Calculated properties

Compound & Symmetry & System & Functional & Remark & Result \\
\hline
RaSrBr4 & R-3m & neutral Ra interstitial, 24-atom cell & MS0 & - & total spin moment per cell 2 μ_B; highest spin moment of any atom 0.272 μ_B \\
monoclinic Ba$_2$CN$_2$BrI & Cm & neutral Ba vacancy defect (site 2 of 2), 28-atom cell & BEEF-vdW & - & total spin moment per cell 1.991 μ_B; highest spin moment of any atom 0.281 μ_B \\
CrNi7 & P-6m2 & Ag substituting for Ni (site 1 of 3), 1 in 21 & DFT-r2SCAN & doubtful & total spin moment per cell 20.59 μ_B \\
Ti3VTe8 & R-3m & neutral N interstitial, 24-atom cell & HSEsol & - & total spin moment per cell 3.256 μ_B; highest spin moment of any atom 1.892 μ_B \\
scheelite lutetium orthovanadate & - & Ge substitutional on O, 1 in 16 & DFT-r2SCAN & - & total spin moment per cell 2 μ_B \\
HfZr3O8 & P-4m2 & Y substituting for Zr (site 1 of 2), 16.7% Y & DFT (LDA) & doubtful: the moment doesn't fit the electron count, so bands are partly filled on this k-mesh & total spin moment per cell 0.850 μ_B; highest spin moment of any atom 0.059 μ_B \\
rhombohedral BiFeO3 & R3c & As substituting for Fe, 1 in 8 & DFT (LDA) & - & total spin moment per cell 4.968 μ_B; highest spin moment of any atom 3.577 μ_B \\
rhombohedral Mg$_5$Ni$_3$O$_8$ & R-3m & neutral O vacancy defect (next to 4 Mg and 2 Ni), 32-atom cell & DFT-PBEsol & - & total spin moment per cell 10.09 μ_B; highest spin moment of any atom 1.525 μ_B \\
MgNiP2O7 & C2 & S substituting for O (site 1 of 4), 1 in 21 & WC & - & total spin moment per cell 6 μ_B; highest spin moment of any atom 1.631 μ_B \\
tetragonal Cr$_2$InSe$_4$ & I4$_1$/amd & Cd substitutional on In, 1 in 4 & DFT-HSE06 & - & total spin moment per cell 26.73 μ_B; highest spin moment of any atom 3.402 μ_B \\
Ag2MnGeS4 & I-4 & As substituting for S, 1 in 16 & AK13 & doubtful & total spin moment per cell 0.333 μ_B; highest spin moment of any atom 4.439 μ_B \\
tetragonal K$_2$NaMnCl$_6$ & I4/m & Ba substitutional on K, 1 in 6 & PBEsol+U & - & total spin moment per cell 13 μ_B; highest spin moment of any atom 4.348 μ_B \\
orthorhombic Hf$_2$WIrO$_8$ & Cmmm & neutral W-on-Hf antisite, 24-atom cell & DFT-r2SCAN & doubtful & total spin moment per cell 2 μ_B; highest spin moment of any atom 0.911 μ_B \\
cubic ZnTe (zinc telluride) & F-43m & Pt substitutional on Zn, 1 in 16 & DFT-PBEsol & doubtful & total spin moment per cell 0.187 μ_B; highest spin moment of any atom 0.049 μ_B \\
tetragonal AgZn$_2$AlO$_4$ & I-42m & Pb substitutional on Al, 1 in 4 & DFT-r2SCAN & doubtful: the moment doesn't fit the electron count, so bands are partly filled on this k-mesh & total spin moment per cell 0.780 μ_B; highest spin moment of any atom 0.113 μ_B \\
rhombohedral Bi2Se3 & R-3m & Ni substituting for Bi, 1 in 14 & rVV10 & doubtful & total spin moment per cell 1.042 μ_B \\
Rb4KI5 & Immm & neutral H interstitial, 30-atom cell & DFT-r2SCAN & - & total spin moment per cell 1 μ_B \\
triclinic La$_2$W$_2$O$_9$ & - & As substitutional on W (5-fold site), 1 in 4 & GAM & - & total spin moment per cell 1 μ_B; highest spin moment of any atom 0.481 μ_B \\
tetragonal RbCuCl$_3$ (rubidium copper trichloride) & I4/mmm & neutral Cl vacancy defect (6-fold site), 40-atom cell & HSE12s & - & total spin moment per cell 1 μ_B; highest spin moment of any atom 0.787 μ_B \\
hexagonal Rb$_6$HgS$_4$ & P6$_3$mc & Br substitutional on S (8-fold site), 1 in 16 & DD-RSH-CAM & doubtful & total spin moment per cell 1 μ_B \\
triclinic BiNbO$_4$ (bismuth niobate) & P-1 & Pt substitutional on Bi (7-fold site), 12.5% Pt & DFT-r2SCAN & - & total spin moment per cell 1 μ_B; highest spin moment of any atom 0.457 μ_B \\
Ba3W2O9 & R-3c & Ce substituting for W, 1 in 4 & DFT-PBEsol & - & total spin moment per cell 2 μ_B; highest spin moment of any atom 0.355 μ_B \\
BaAl2S2Se2 & Cccm & As substituting for Se, 25% As & r²SCAN+D3(BJ) & - & total spin moment per cell 1 μ_B; highest spin moment of any atom 0.418 μ_B \\
Y$_2$Mo$_2$O$_7$ pyrochlore & - & Cr substitutional on Mo, 1 in 8 & DFT-HSE06 & - & total spin moment per cell 16 μ_B; highest spin moment of any atom 2.691 μ_B \\